Calculated properties

compound, space group, method, calculated energy band gap [eV]
Tl5Ba6, Immm, r²SCAN, 0.00